First-principles data

Task: estimate the PBEsol result for AgSb$_{2}$Au (space group Cmmm) (under an applied pressure of 3 GPa).
Answer: DOS within ~0.2 eV of E$_{F}$ 0.384 states/eV per atom and mean Fermi velocity ⟨v$_{F}$⟩ 12.27 10⁵ m/s

Task: estimate the HSE06@PBE result for rubidium aluminate (space group Fd$\bar{3}$m) (biaxially strained by -0.8% in the (111) plane).
Answer: calculated direct band gap 5.089 eV

Q: What does PET-OMAD-S (machine-learned potential) give for BePbSTe (space group R3m)?
A: The elastic stiffness c11 is 99.33 GPa, the elastic stiffness c12 is 56.00 GPa, the elastic stiffness c13 is 19.94 GPa, the elastic stiffness c33 is 92.71 GPa and the elastic stiffness c44 is -13.54 GPa.

Q: What does PBE give for Mg4ZnSe5 (space group C2/m)?
A: The direction-averaged hole mass m$_{h}$ (harmonic mean) is 0.528 m0, the Voigt–Reuss–Hill shear modulus is 39.48 GPa, the Hill Young's modulus E$_{H}$ is 97.88 GPa, the Poisson's ratio (Voigt–Reuss–Hill average) is 0.240 and the longitudinal wave speed c$_{L}$ in a polycrystal is 5.064 km/s.